DFT results

DFT-r2SCAN predicts that Al$_{5}$AsTeSe$_{3}$ (Imm2) (remark: doubtful: the cell and its end members may not have kept one structure) has an energy of mixing from Al5AsSe4 and Al5AsTe4 in the Immm structure of 11.79 meV/atom.